- surface step CCHCH2CC* + O* → CCHCHCC* + OH* on the (0001) face of ruthenium: harmonic transition-state theory on r2SCAN+rVV10//rev-vdW-DF2 (remark: the same calculation in rev-vdW-DF2 missed its lab check on barriers) log₁₀(k1/s⁻¹), forward step, per site with θ = 1 for each adsorbed reactant, T = 200 °C -4.2, log₁₀(k1/s⁻¹), forward step, per site with θ = 1 for each adsorbed reactant, T = 300 °C -1.2, log₁₀(k1/s⁻¹), forward step, per site with θ = 1 for each adsorbed reactant, T = 400 °C 1.0, log10 of the reverse rate constant in s⁻¹ at 300 °C, per site at unit coverages 2.8
- dehydrated amorphous SiO2 surface exposing strained silicon atoms and bearing 1.4 free OH groups per square nanometer, C atom (bonded to 3 H and Al; one of 2 alike) of intact adsorbed AlMe3, coverage 0.69 × 10¹⁴ cm⁻²: r2SCAN+rVV10 (remark: one small patch, and a learned potential made the glass; the surface is metastable, as it has a lower form; partly dissociated, with a bond stretched by over 18%; at best metastable, as a reacted form is lower) shortest C–H bond 1.09 Å, distance from C to its farthest bonded H neighbor 1.10 Å, length of the C–Al bond 1.94 Å, height z (z = 0 at the top heavy atom of the adsorbate-free surface) 2.1 Å
- gas-phase dissociative electron attachment e⁻ + SnMeF → SnF + CH3⁻: ωB97M-V//ωB97X-D3(BJ) (remark: not checked against measurements) thermochemical threshold Eth(0 K) 2.37 eV
- *Al(CH3)3 + *RhCl(CO)2 → *Al(CH3)3Cl + *Rh(CO)2 on the mixed Al/Rh-terminated RhAl(110) surface: r2SCAN+rVV10//rev-vdW-DF2 (remark: the same calculation in rev-vdW-DF2 missed its lab check) activation barrier from reactants adsorbed at infinite separation 0.24 eV
- gaseous ZrOI, name: iodooxozirconium: binary-encounter-Bethe (BEB) theory on Hartree-Fock orbitals with an ωB97M-V threshold (remark: not checked against measurements; Hartree-Fock's electronic state may differ from DFT's) k_ion (Maxwellian electrons, kBT = 2 eV) 9.4e-16 m³/s, k_ion (Maxwellian electrons, kBT = 3 eV) 5.5e-15 m³/s, k_ion (Maxwellian electrons, kBT = 5 eV) 2.7e-14 m³/s, k_ion (Maxwellian electrons, kBT = 10 eV) 1.1e-13 m³/s
- F-terminated Si(110) (one F per surface Si atom), etch step (*Si)(*SiF)2SiF + HF(g) → (*Si)(*SiF)SiF2 + *SiHF (HF breaking the Si-Si chain bond), 1.25 nm² surface cell: HSE06-D3(BJ)//r2SCAN+rVV10 with a CCSD(T) cluster correction (remark: not checked against measurements) reactant adsorption energy (negative if bound) -0.18 eV, E(product) − E(separated reactants) -0.24 eV
- gaseous Ru(allyl)I⁺, doublet, cation of: (allyl)iodoruthenium: ωB97X-D3(BJ) (remark: a ground state's spin is unsure) ZPVE 1.977 eV
- the gas-phase reaction V(NtBu)Cl3 → V(NtBu)Cl2 + Cl: a collision-limit estimate on r2SCAN-D4//PBE0-D3(BJ) (remark: not checked against measurements) log10 of an upper bound on the high-pressure rate constant in s⁻¹ at 200 °C -22.9, log10 of an upper bound on the high-pressure rate constant in s⁻¹ at 300 °C -15.8, log10 of an upper bound on the high-pressure rate constant in s⁻¹ at 400 °C -10.8
- beta-Si3N4, platinum substituting for silicon, charge -1, spin 1/2, about C1 symmetry, nucleus: Si with 4 N at 1.66 to 1.75 Å, 3.18 Å from the atom with the most spin, mean of 2 alike: DFT-HSE06 local spin population from Voronoi analysis 0.009 electrons, spin-up minus spin-down s occupation in the atom's PAW sphere -0.001 electrons, d-orbital spin population in the atom's PAW sphere 0.006 electrons
- SiH2(OH)-GeH3 + CH3C(O)OOH reaction in water (Si-Ge bond oxidation, cluster model of SiGe), extra explicit H2O: 3, etchant: 1 M, path: alternative to the lowest found, mechanism: one-step oxidation: PBE0-D3(BJ)/SMD//B3LYP-D4 (remark: this method missed its lab check; ωB97M-V's barriers for Ge and SiGe are far above those from measured etch rates) activation free energy at 25 °C (largest rise from the reactants or any earlier minimum) 83.3 kJ/mol
- dissociative electron attachment to gas-phase YBr2 yielding YBr⁻ + Br: CCSD(T)//ωB97X-D3(BJ) (remark: not checked against measurements) thermochemical threshold Eth(0 K) 3.51 eV
- SiO2/Si0.5Ge0.5(001) with the substrate at its relaxed lattice constant, O atom (bonded to 2 Si at 1.62 to 1.68 Å with an angle of 117°; 3.1 Å from the defect's centre; 0.4 Å into the amorphous SiO2 from the interface) at a Ge dangling bond (backed by two Si and one Ge) (charge 0; spin moment 1 μB; 1.4 Å into the Si0.5Ge0.5 from the interface) in a stack: HSE06 ΔSCF (remark: atoms' shifts narrowly missed their lab check; one small model of the interface; the alloy is an ordered stand-in; the mean of any spin-split line) O 1s binding energy shift relative to the average inside the defect-free amorphous SiO2 -1.36 eV
- polar orthorhombic (Pca21) Hf0.5Zr0.5O2 with C on 12.5% of the cation sites, stress-free, one quasi-random Hf14Zr14C4O64 cell: DFT-r2SCAN (remark: linear only in small fields) mean static relative permittivity at constant strain 22.4, clamped static relative permittivity along a (long axis) 18.5, b-axis static k value at fixed strain 21.5, clamped static relative permittivity along the polar axis c 27.3
- gaseous MoF2Cl2⁺, doublet, cation of: dichlorodifluoromolybdenum: ωB97X-D3(BJ) ZPVE 0.215 eV, min. harmonic vib. freq. 117 cm⁻¹, largest harmonic wavenumber 827 cm⁻¹
- bromellite (BeO), chromium substituting for beryllium, q = -1, S = 5/2, without phonon–carrier scattering, orientational average: PBEsol (partly with r2SCAN force constants) + T-matrix and Boltzmann transport (remark: the same calculation in r2SCAN missed its lab check on dopants that give free carriers; the defect's scattering is probably a little low; leaves out scattering by the defect's spin or reorientation) defect concentration at which κ_latt(300 K) is 10% below its defect-free value 5.3e+18 cm^-3, defect concentration at which κ_latt(300 K) is 50% below its defect-free value 6.7e+19 cm^-3
- 4H-SiC in P63mc, Zn on Si's site, 4H polytype, charge -1, spin 1/2, on the hexagonal site of Si, about Cs symmetry, nucleus: C with 3 Si at 1.82 to 1.83 Å and 1 Zn at 2.00 Å, 3.35 Å from the atom with the most spin, mean of 2 alike: r2SCAN on HSE06 geometries local spin population from Voronoi analysis 0.070 electrons
- hydroxylated monoclinic HfO2(-111), with 2.3 terminal OH and 2.3 bridging OH per nm², reaction O-Hf(NEtMe)3* → O-Hf(NEtMe)(NMeCHMe)* + HNEtMe (hydrogen transfer between ligands; following O-H* + Hf(NEtMe)4 → O-Hf(NEtMe)3* + HNEtMe; the grafted Hf is bonded to two O of the surface), 1.31 nm² cell: r2SCAN+rVV10 (remark: not checked against measurements) net reaction energy to the desorbed, separated products 2.33 eV, reaction energy to infinitely separated products (best site among those sampled) 2.21 eV, surface reaction energy excluding product desorption 1.12 eV, desorption energy of the volatile product 1.21 eV
- the gas-phase dissociation InMe2(OSiMe3) → InMe2 + OSiMe3: ωB97M-V//ωB97X-D3(BJ) (remark: not checked against measurements) 0 K bond dissociation energy 4.21 eV
- a regular Si-N bond near the interface of nitrided SiO2 on 4H-SiC(11-20), 0.8 Å into the 4H-SiC from interface 1, total charge 0, reaction: among the atoms of Si-N + HF, a step that breaks F-H and forms Si-F and N-H: DFT-r2SCAN (remark: one path at one site in one model; not checked against measurements) reaction energy 0.45 eV
- a-InGaZnO4 (cooling rate 3 K/ps), O atom (bonded to 2 In and 2 Zn; 3.03 Å from the defect) at interstitial H (charge +1; as a hydroxyl; nearest metals Zn at 2.6 Å, Ga at 2.6 Å, Zn at 2.7 Å, In at 2.8 Å and In at 3.2 Å): HSE06 on r2SCAN geometries (remark: such values missed their lab check; a learned potential made the glass; includes a lasting rearrangement of the glass) oxygen-17 quadrupolar coupling C_Q 1.87 MHz
- reaction SiCl* → Cl* + Si* on Si-terminated tetragonal MoSi2(112) precovered with 4.8 Si per nm², surface cell area 1.24 nm²: optB88-vdW//rev-vdW-DF2 (remark: the same calculation in rev-vdW-DF2 missed its lab check on clean surfaces' barriers; an adsorbed state may be short-lived; the barrier may be far too high, as the path may not begin at the reactant's lowest pose; the surface itself rearranges; a lower path, on which other bonds change too, may exist) reverse reaction barrier with respect to separately adsorbed products 1.06 eV
- gaseous TiCl(NMe2)2⁺, singlet, cation of: chlorobis(dimethylamido)titanium: ωB97X-D3(BJ) Ti–Cl distance 2.182 Å, center-to-ligand d_min(Ti–N) 1.804 Å, max. central atom-ligand distance d(Ti-N) 1.816 Å, narrowest Cl–Ti–N angle 116 °, max. bond angle Cl-Ti-N 119 °, N-Ti-N bond angle 115 °
- cyclo[CH2CH2CH2CHCHCH]* → chd* + H* on Mo(111), chd: 1,3-cyclohexadiene: RPBE//rev-vdW-DF2 energy barrier for the surface reaction from the adsorbed initial state 0.35 eV
- gaseous NBr3⁻, doublet, anion of: nitrogen tribromide: ωB97X-D3(BJ) Hirshfeld partial charge on nitrogen -0.18 e, lowest net atomic charge on Br from Hirshfeld population analysis -0.60 e, maximum Br partial atomic charge (Hirshfeld) -0.11 e, Hirshfeld Nα − Nβ for the N atom 0.57, minimum stockholder (Hirshfeld) spin population at an individual Br atom 0.05, highest Hirshfeld spin population among the bromine atoms 0.33
- AlEt3 adsorbed on bare β-Ga2O3(010), coverage 0.73 × 10¹⁴ cm⁻², molecular state: r2SCAN+rVV10 (remark: not checked against measurements; partly dissociated, with a bond stretched by over 18%; counts from the monomer, though the vapour can be largely dimers; the surface is metastable, as it has a lower form; at best metastable, as a reacted form is lower in r2SCAN+rVV10) Ead (negative values indicate attraction to the surface) -3.33 eV
- wz-ZnO with a cation-site Cd concentration of 50%, 0 GPa, one Zn24Cd24O48 quasirandom supercell, spatially uniform +P to −P switching through P6_3/mmc: DFT-PBEsol (remark: not checked against measurements) transition-state energy for polarization switching, relative to the initial polar state 72.9 meV per formula unit, energy of the switched state relative to the initial state, with the dopant sites unchanged 0.4 meV per formula unit
- 180° domain wall on (11-20) in R3c Li0.909Na0.091NbO3, the Y wall, one random arrangement of 220 sites: LDA on r2SCAN+rVV10 geometries (remark: not checked against measurements) σDW 114 mJ/m², mean DW migration barrier, planar wall, per step 26 mJ/m²
- gaseous Co(guan)2, guan: N,N'-diisopropyl-2-dimethylamidoguanidinato: ωB97M-V//PBE0-D3(BJ) (remark: a ground state's spin is unsure) energy of the doublet relative to the quartet 33.2 kJ/mol
- electron-impact fragmentation of CoOCl2 gas into the cation CoOCl⁺ and the atomic anion Cl⁻: CCSD(T)//ωB97X-D3(BJ) (remark: not checked against measurements; some of this molecule's thresholds have a large triples correction; a ground state's spin is unsure; spin-contaminated) thermochemical threshold Eth(0 K) 9.27 eV
- nucleophilic cleavage by F⁻ of the Si–N bond in the Si(OH)2F-NHSiH3 cluster model of Si3N4 in aqueous media, 3 extra explicit H2O, [etchant] = 1 M, associative pathway: ωB97M-V/SMD//B3LYP-D4 (remark: this method missed its lab check) electronic energy of the reactant complex relative to the isolated reactants -64.6 kJ/mol, electronic energy of transition state 1 (silicon–fluorine bond formation) referenced to the infinitely separated reactants -51.6 kJ/mol, electronic energy of INT1 (adduct) relative to the isolated reactants -83.4 kJ/mol, Eel(TS2, H transfer) − Eel(separated reactants) -18.5 kJ/mol, relative electronic energy of the second intermediate (adduct, separated reactants set to zero) -28.4 kJ/mol, electronic energy of the hydrogen-transfer transition state (TS3) referenced to the infinitely separated reactants -21.9 kJ/mol
- amorphous Al2O3 with 7.2 OH per nm², reaction O-[C3H9Si]* + Mo(NMe2)4 → O-Mo(NMe2)3* + [C3H9Si]NMe2 (Mo(NMe2)4 = tetrakis(dimethylamido)molybdenum) at a full inhibitor layer of (dimethylamino)trimethylsilane (bound by SiMe3(NMe2) + H* → SiC3H9* + C2H7N; 2.7 per nm²), less one molecule per cell,, 1.11 nm² cell: HSE06-D3(BJ)//r2SCAN+rVV10 (remark: not checked against measurements; one patch of a glass that a learned potential made; the slab has a lower form) energy change of reaction from isolated reactants to adsorbed products -0.24 eV
- WBr2 adsorbed on the W(110) surface: RPBE//rev-vdW-DF2 (remark: the same calculation in rev-vdW-DF2 missed its lab check) formation energy (reference species: W(s), HBr(g), H2(g)) -2.18 eV